Calculated properties

compound	symmetry	theory	E_f [eV per atom]
C8GeLa8Zn7	Cm, no. 8	DFT-r2SCAN	-0.39
Co13Fe2	C2/m, no. 12	DFT-r2SCAN	-0.05